According to HSE06, vanadium incorporated on the Si sublattice in 3C-SiC in No. 216 (3C polytype, charge -1, spin 1, about Td symmetry, nucleus: Si with 4 C at 1.89 Å, 5.34 Å from the atom with the most spin, mean of 12 alike) (remark: the isotropic part lacks core polarization) has a weakest principal silicon-29 hyperfine coupling of -0.39 MHz, a ²⁹Si hyperfine parameter A2 (principal values ordered by magnitude) of -0.40 MHz and a ²⁹Si HF tensor principal value Aii (largest in magnitude) of -0.67 MHz.
At the HSE06 level, a complex of substitutional Ge and an interstitial Cu atom in c-Si (charge 0, spin 1/2, about C2v symmetry, nucleus: Si with 3 Si at 2.35 to 2.38 Å, 1 Ge at 2.44 Å and 1 Cu at 2.45 Å, 2.45 Å from the atom with the most spin, mean of 2 alike) (remark: probably depends on the cell's size; the isotropic part lacks core polarization) shows a weakest principal silicon-29 hyperfine coupling of -23.3 MHz, a ²⁹Si hyperfine parameter A2 (principal values ordered by magnitude) of -24.1 MHz and a ²⁹Si HF tensor principal value Aii (largest in magnitude) of -24.5 MHz.
At the HSE06 level, a complex of O incorporated on the N sublattice and antisite Si on the N sublattice in beta-Si3N4 in No. 176 (charge -1, spin 1/2, on the N site with 3 Si at a mean 1.74 Å and the N site with 3 Si at a mean 1.74 Å, about C1 symmetry, nucleus: Si with 3 N at 1.75 to 1.76 Å and 1 Si at 2.19 Å, 2.86 Å from the atom with the most spin) (remark: the isotropic part lacks core polarization) shows a weakest principal silicon-29 hyperfine coupling of -30.6 MHz, a ²⁹Si hyperfine parameter A2 (principal values ordered by magnitude) of -33.3 MHz and a ²⁹Si HF tensor principal value Aii (largest in magnitude) of -40.3 MHz.